First-principles data

Compound & System & Functional & Remark & K$_{VRH}$ [GPa] & Polycrystalline shear modulus in the Hill approximation [GPa] \\
\hline
polar o-Hf$_{0.5}$Zr$_{0.5}$O$_2$ with 3.12% of the cations replaced by Zn and 1.56% of the O sites left vacant as compensation & zero stress, one Zr$_{16}$Hf$_{15}$ZnO$_{63}$ special quasirandom structure (SQS) & hybrid DFT (HSE06) & not checked against measurements & 205 & 105 \\
orthorhombic Pca2_1 HfO$_2$ with Y and Ce on 12.5% and 6.25% of the cation sites and compensating V_O on 3.12% of the O sites & zero stress, one Hf$_{26}$Y$_4$Ce$_2$O$_{62}$ special quasirandom structure (SQS) & DFT-PBEsol & not checked against measurements; the polar phase is strongly distorted & 208 & 84 \\
Sr/Mo co-substituted Pca2₁ ZrO$_2$ (Sr on 3.12% of cation sites, Mo on 3.12% of cation sites) & zero stress, one Zr$_{30}$SrMoO$_{64}$ special quasirandom structure (SQS) & hybrid DFT (HSE06) & not checked against measurements & 165 & 90 \\
ZrO$_2$ in the tetragonal P42/nmc phase with 3.12% calcium and 3.12% molybdenum substitution on the cation sublattice & zero stress, one Zr$_{30}$CaMoO$_{64}$ special quasirandom structure (SQS) & r2SCAN+rVV10 & not checked against measurements & 185 & 66 \\
polar orthorhombic (Pca21) Hf0.5Zr0.5O2 with Er on 12.5% of the cation sites and compensating vacancies on 3.12% of the O sites & stress-free, one quasi-random Hf14Zr14Er4O62 cell & DFT-PBEsol & not checked against measurements & 203 & 86 \\
polar orthorhombic (Pca21) ZrO2 with S on 3.12% of the anion sites & stress-free, Zr32O62S2 cell & hybrid DFT (HSE06) & not checked against measurements & 198 & 101 \\
polar orthorhombic (Pca21) Hf0.5Zr0.5O2 with Al on 6.25% of the cation sites, Ge on 3.12% of the cation sites and compensating vacancies on 1.56% of the O sites & stress-free, one quasi-random Zr15Hf14Al2GeO63 cell & DFT-PBEsol & not checked against measurements; uncertain, as one strain is very soft & 191 & 80 \\
polar o-Hf$_{0.75}$Zr$_{0.25}$O$_2$ with 12.5% of the cations replaced by La and 3.12% of the O sites left vacant as compensation & zero stress, one Hf$_{21}$Zr$_7$La$_4$O$_{62}$ special quasirandom structure (SQS) & hybrid DFT (HSE06) & not checked against measurements; the polar phase is strongly distorted; uncertain, as one strain is very soft & 190 & 85 \\
Al-doped polar orthorhombic (Pca2_1) ZrO$_2$ with Al on 6.25% of cation sites, compensating vacancies on 1.56% and uncompensated vacancies on 3.12% of the O sites & zero stress, one Zr$_{30}$Al$_2$O$_{61}$ special quasirandom structure (SQS) & DFT (r2SCAN) & not checked against measurements & 198 & 87 \\
polar o-ZrO$_2$ with 9.38% of the cations replaced by Pb and 4.69% of the O sites left vacant as compensation & zero stress, one Zr$_{29}$Pb$_3$O$_{61}$ special quasirandom structure (SQS) & hybrid DFT (HSE06) & not checked against measurements & 153 & 78 \\
Ce-substituted polar orthorhombic ZrO$_2$ (6.25% of cation sites) with plane-by-plane dopant filling of adjacent cation planes normal to the Pca2_1 c axis & supercell of Zr$_{30}$Ce$_2$O$_{64}$, σ$_{ij}$ = 0 for all components & DFT (r2SCAN) & not checked against measurements & 202 & 101 \\
Sc/P co-substituted Pca2₁ Hf$_{0.5}$Zr$_{0.5}$O$_2$ (Sc on 3.12% of cation sites, P on 3.12% of cation sites) & zero stress, one Hf$_{15}$Zr$_{15}$ScPO$_{64}$ special quasirandom structure (SQS) & hybrid DFT (HSE06) & not checked against measurements & 195 & 99 \\